DFT results

Calculations on Ca on the Al site neighboring N on the O site in alpha-alumina (R3̄c) with HSE06 hybrid DFT (remark: shallow levels aren't counted) yield a minimum stable charge of -2 e.